We ran r2SCAN meta-GGA on a (100)-oriented surface of Ti-Co-Ni-Zn compound TiCoNiZn (#119) (3.8 Å thick film) and found that its DOS within ~0.2 eV of EF is 0.856 states/eV per atom. When a (110)-oriented surface of Sc-Fe-Zn compound Sc₅FeZn₄ (#123) (6.8 Å thick film) is calculated with HSE12, the DOS within ~0.2 eV of EF is 0.433 states/eV per atom, the spin polarisation in the vicinity of the Fermi level is -4.91 % and the largest on-site spin moment is 2.789 Bohr magnetons. When the (100) surface of ScZrSi (P4/nmm) (4.0 Å film) is calculated with r2SCAN meta-GGA, the calculated E_gap is 0.00 eV. When a (101)-oriented surface of Ti-Au compound TiAu₄ (#87) (13.5 Å thick film) is calculated with r2SCAN meta-GGA, the average nearest-neighbour interatomic distance is 2.750 Å, the z_max − z_min of the slab's atomic positions is 12.88 Å and the closest atom–atom distance is 2.653 Å. We ran SCAN on Hf3ZrN4 (P-6m2) and found that its DOS within ~0.4 eV of EF is 0.234 states/eV per atom. We ran SevenNet-l3i5 (machine-learned potential) on the Mg-Ni-Ga compound MgNi₆Ga₈ (#148) and found that its E_form is -0.41 eV per atom. When a (10-10)-oriented surface of U-Pt-Al compound UPtAl (#189) (17.8 Å thick film) is calculated with GGA-PBEsol, the DOS within ~0.2 eV of EF is 1.936 states/eV per atom, the spin polarisation in the vicinity of the Fermi level is 67.94 % and the largest on-site spin moment is 2.211 Bohr magnetons. We ran r2SCAN meta-GGA on a (010)-oriented surface of Al₅NAs₄ (#8) (5.8 Å thick film) and found that its calculated smallest direct gap is 0.886 eV. As measured, Al0.5In0.5N (alloy, wurtzite, P63mc) has an optical gap of 2.56 eV (film, sputtered on sapphire, degenerate n-type 10^20-10^21 cm-3, Burstein-Moss shifted). We ran HSE06 hybrid DFT on the (010) surface of InAlN2 (Pna21) (10.0 Å film) and found that its calculated E_gap is 2.45 eV. We ran MACE-MPA-0 (machine-learned potential) on YTa3N6 (P21/m) and found that its bulk modulus B is 234 GPa. When Ti₂PdN (titanium palladium nitride) (#194) is calculated with GGA-PBEsol, the DOS within ~0.4 eV of EF is 0.762 states/eV per atom. We ran AM05 on antimony at the germanium position (SbGe) in Hf₂Ge (hafnium germanide) (#140) (on 1 of 8 sublattice sites) (remark: doubtful: it includes the strain energy of another functional's geometry) and found that its substitutional energy is 0.86 eV.